* an O vacancy near the interface of amorphous Al2O3 on β-Ga2O3(-201), 0.7 Å into the amorphous Al2O3 from interface 2, at a site bonded to 2 Al + 2 Ga: HSE06 (remark: one site in one model; a metastable level; a lower structure may be missing; this method missed its lab check) vertical level above valence band of β-Ga2O3 (charge +1 to +2) 2.33 eV, relaxation energy after the vertical transition (charge +1 to +2) 1.52 eV, mass-weighted displacement ΔQ between the charge states (+2/+1) 3.2 amu^½ Å